Simulation summary

At the r²SCAN level, an In atom (bonded to 5 O; 3.16 Å from the defect) at an O vacancy holding one H (charge +1; as H on metal; the missing O was bonded to 1 In and 2 Ga; nearest metals Ga at 1.5 Å, Ga at 2.0 Å, In at 2.5 Å, In at 3.2 Å and Ga at 3.6 Å) in amorphous InGaZnO4 generated with a cooling rate of 3 K/ps (remark: not checked against measurements; a learned potential made the glass; includes a lasting rearrangement of the glass; without the cell's charged background, about 0.2 eV higher per unit of positive charge; with the core hole its sign may differ) shows an initial-state In 1s binding-energy shift (relative to its element's mean in the defect-free film) of -0.05 eV and an initial-state In 1s binding-energy shift (relative to the same atom without the defect) of -0.07 eV.